First-principles data

1. As2 Hg1 Li4 (R-3m): r2SCAN avg. Bader vol. (Li) 4.0 Å³, avg. Bader vol. (Hg) 39.2 Å³, avg. Bader vol. (As) 45.3 Å³
2. distrontium rhodate (I4/mmm): r2SCAN avg. Bader vol. (Sr) 16.3 Å³, avg. Bader vol. (Rh) 10.2 Å³, avg. Bader vol. (O) 13.2 Å³
3. Ag1 F6 Tl2 (P4_2/mnm): r2SCAN avg. Bader vol. (Tl) 18.1 Å³, avg. Bader vol. (Ag) 20.2 Å³, avg. Bader vol. (F) 16.1 Å³
4. Cl6 Fr2 Pb1 (Fm-3m): r2SCAN+rVV10 avg. Bader vol. (Fr) 40.3 Å³, avg. Bader vol. (Pb) 16.2 Å³, avg. Bader vol. (Cl) 31.8 Å³
5. Br3 Cl4 Nb3 S1 (P3m1): r2SCAN+rVV10 avg. Bader vol. (Nb) 13.4 Å³, avg. Bader vol. (S) 24.3 Å³, avg. Bader vol. (Br) 28.6 Å³, avg. Bader vol. (Cl) 26.7 Å³
6. As1 Mn1 O8 Y2 (I-4m2): r2SCAN+U avg. Bader vol. (Y) 11.9 Å³, avg. Bader vol. (Mn) 7.7 Å³, avg. Bader vol. (As) 7.6 Å³, avg. Bader vol. (O) 14.8 Å³
7. Co6 Sc5 Zr1 (Cmmm): r2SCAN avg. Bader vol. (Sc) 10.7 Å³, avg. Bader vol. (Zr) 14.3 Å³, avg. Bader vol. (Co) 19.9 Å³
8. Ir1 Sc1 Zn1 (P-62m): r2SCAN avg. Bader vol. (Sc) 10.3 Å³, avg. Bader vol. (Ir) 24.3 Å³, avg. Bader vol. (Zn) 14.4 Å³
9. Ge1 S3 Tl2 (P-1): r2SCAN+rVV10 avg. Bader vol. (Tl) 30.0 Å³, avg. Bader vol. (Ge) 12.6 Å³, avg. Bader vol. (S) 28.6 Å³
10. Al2 Ti3 Zn2 (Immm): r2SCAN avg. Bader vol. (Ti) 12.9 Å³, avg. Bader vol. (Zn) 19.3 Å³, avg. Bader vol. (Al) 16.7 Å³
11. Ba3 Ge2 Mg1 (Ibam): r2SCAN avg. Bader vol. (Ba) 33.2 Å³, avg. Bader vol. (Mg) 9.2 Å³, avg. Bader vol. (Ge) 51.2 Å³
12. Ir1 Pt1 Zr6 (I4/mmm): r2SCAN avg. Bader vol. (Zr) 18.9 Å³, avg. Bader vol. (Ir) 25.6 Å³, avg. Bader vol. (Pt) 24.8 Å³
13. Bi2 C1 Zr2 (R-3m): r2SCAN+rVV10 avg. Bader vol. (Zr) 14.3 Å³, avg. Bader vol. (C) 15.2 Å³, avg. Bader vol. (Bi) 34.6 Å³
14. CuCdF4 (I4/mcm): r2SCAN+U avg. Bader vol. (Cu) 9.9 Å³, avg. Bader vol. (Cd) 13.2 Å³, avg. Bader vol. (F) 12.5 Å³
15. Hf1 Rb2 S6 U1 (R-3m): r2SCAN+rVV10 avg. Bader vol. (Rb) 28.0 Å³, avg. Bader vol. (U) 17.2 Å³, avg. Bader vol. (Hf) 12.2 Å³, avg. Bader vol. (S) 31.3 Å³
16. Ca2 Ga1 In1 O5 (Cmc2_1): r2SCAN avg. Bader vol. (Ca) 11.7 Å³, avg. Bader vol. (In) 11.9 Å³, avg. Bader vol. (Ga) 8.9 Å³, avg. Bader vol. (O) 14.3 Å³